## InGaZnO4 in the amorphous phase, O atom (bonded to 1 In, 2 Ga and 1 Zn; 3.63 Å from the defect) at interstitial H (charge -1; as a hydroxyl; nearest metals Zn at 2.4 Å, Ga at 2.7 Å, In at 2.8 Å, In at 2.9 Å and Zn at 3.3 Å)
DFT (r2SCAN) results
remark: not checked against measurements; a learned potential made the glass; metals trap two of the electrons, and in HSE06 such forms are almost never as stable as charge +1; includes a lasting rearrangement of the glass; without the cell's charged background, about 0.2 eV higher per unit of positive charge; with the core hole its sign may differ
ΔEB(O 1s, initial state) with respect to the pristine-film O average: 0.88 eV
O 1s binding energy shift in the initial-state approximation, relative to the same atom without the defect: 0.08 eV